Computed values

When Se substituting for Cu at the Σ5 (210)[001] symmetric tilt grain boundary in fcc Cu (one Se atom per 0.14 nm² of boundary, pulled along its normal at 0 K with the lateral lattice held, 30-site bicrystal 3.6 Å across at its narrowest with boundaries 12 Å apart, strain counted from the clean bicrystal's length) is calculated with DFT-r2SCAN (remark: a rearranged structure's, as it gave way in part first, so it may depend much on the loading steps), the distance between the Cu–Cu neighbours stretched most by the load at the highest stress is 5.42 Å, the largest inscribed-sphere radius at maximum stress, to the nearest nucleus is 2.4 Å and the largest lateral slip between neighbouring atoms at the highest stress is 2.5 Å.